{"compound": "diamond-cubic Ge (1 1 0) surface", "space_group": "Fd-3m", "system": "d_slab = 4.0 Å, hydrogen termination", "method": "GGA-PBEsol", "ionization potential (IP) [eV]": 4.89}
{"compound": "1T-PtSe2", "system": "2D form, number of layers: 1", "method": "optB88-vdW", "ionization potential (IP) [eV]": 5.83}
{"compound": "TaMoS2Se2", "space_group": "P3m1", "method": "GGA-PBE", "remark": "doubtful", "density of states within about 0.4 eV of the Fermi energy [states/eV per atom]": 0.349}
{"compound": "ordered Ga0.5Al0.5Sb", "space_group": "R3m", "system": "Zn-on-Al substitution, 1-in-7 replacement", "method": "GGA-PBE", "remark": "doubtful", "ΔE_sub [eV]": 0.43}
{"compound": "skippenite (Bi2Se2Te)", "space_group": "R-3m", "method": "PBE+D3(BJ)", "a-axis length [Å]": 4.227, "length of lattice vector c [Å]": 28.90, "volumetric mass density [g cm⁻³]": 7.838, "nearest-neighbor distance averaged over all atoms [Å]": 2.946, "average spacing between adjacent layers [Å]": 9.634, "measured": "a = 4.218, c = 29.24 Å (tetradymite type), density = 7.94 g/cm³ (skippenite, calculated from X-ray cell)"}
{"compound": "InAl2N3", "space_group": "Cm", "system": "S-on-N substitution (site 2 of 6), 1-in-18 replacement", "method": "SevenNet-0 (machine-learned potential)", "ΔE_sub [eV]": 1.66}
{"compound": "GeBi2Te4", "space_group": "R-3m", "system": "2D form, N = 2 layers", "method": "LDA", "ionization potential (IP) [eV]": 5.13}
{"compound": "ordered PbS0.8Se0.2", "space_group": "C2/m", "system": "neutral Pb vacancy (site 1 of 3), 30-atom host supercell", "method": "GGA-PBEsol", "mean outward displacement of first-shell atoms from the defect site [Å]": 0.082, "maximum host-atom displacement [Å]": 0.141}